Ag2ScRuO5 (space group P1); DFT (r2SCAN); density 5.97 g/cm³; energy above competing phases 35 meV/atom; cohesive energy 4.88 eV/atom; states at Fermi level 0.23 per eV per atom
pyrochlore Ti2Y2O7; DFT (r2SCAN); shear modulus 111 GPa; Young's modulus 281 GPa
W2Mn2O9 (space group C2/c); DFT (r2SCAN); bulk modulus 159 GPa
W2Au3P5 (space group R-3m); r²SCAN+rVV10; formation energy -0.09 eV/atom